Calculated properties

When hexagonal ReHfSi (space group P-62m) (fixed TaReSi cell) is calculated with BEEF-vdW, the electronic density of states near the Fermi level (within about 0.2 eV) is 0.258 states/eV per atom.

When 1T-NbTe2 (space group P-3m1) is calculated with LDA (VWN), the electronic density of states near the Fermi level (within about 0.2 eV) is 0.687 states/eV per atom and the avg. Fermi velocity v_F is 4.255 10⁵ m/s.

We ran r2SCAN+D3(BJ) on monoclinic Y4SbP2Se (space group P2/m) (fixed Y4AsP2Se cell) and found that its electronic density of states near the Fermi level (within about 0.2 eV) is 0.223 states/eV per atom.

We ran BEEF-vdW on YCuSi (space group P4/nmm) and found that its electronic density of states near the Fermi level (within about 0.2 eV) is 0.353 states/eV per atom.

We ran AM05 on orthorhombic Mo2NbTaP4 (space group Amm2) and found that its electronic density of states near the Fermi level (within about 0.2 eV) is 0.442 states/eV per atom.

When rhombohedral Ga3In2N3Sb2 (space group R3m) is calculated with r2SCAN (remark: doubtful), the electronic density of states near the Fermi level (within about 0.2 eV) is 0.154 states/eV per atom.

When HfTaN (space group Cmmm) is calculated with HSE06, the electronic density of states near the Fermi level (within about 0.2 eV) is 0.377 states/eV per atom.

We ran MS0 on tetragonal AlRh (space group P4/mmm) and found that its electronic density of states near the Fermi level (within about 0.2 eV) is 0.231 states/eV per atom and its avg. Fermi velocity v_F is 5.544 10⁵ m/s.

We ran SCAN+rVV10 on tetragonal W2B (space group I4/mcm) (uniaxial strain ∥ [100]: +4.5%) and found that its electronic density of states near the Fermi level (within about 0.2 eV) is 0.515 states/eV per atom, its strain energy is 28.74 meV per atom and its σ (uniaxial, tension positive) is 16.52 GPa.

When Zr2InN (space group P63/mmc) is calculated with BEEF-vdW, the electronic density of states near the Fermi level (within about 0.2 eV) is 0.429 states/eV per atom.

When trigonal Ga2AgPd2Sc (space group P-3m1) is calculated with r2SCAN+D3(BJ), the electronic density of states near the Fermi level (within about 0.2 eV) is 0.393 states/eV per atom.

When trigonal MoTiSSe3 (space group P3m1) ((0001) in-plane biaxial strain of +1.6%) is calculated with HSE06+D3(BJ), the electronic density of states near the Fermi level (within about 0.2 eV) is 0.180 states/eV per atom, the strain energy is 6.992 meV per atom and the average in-plane stress (σ_xx + σ_yy)/2 (tensile > 0) is 3.534 GPa.